According to DFT-PBEsol, Zn₄MgO₅ [I-4m2] (under 2.5 GPa) has an average electron effective mass of 0.19 mₑ.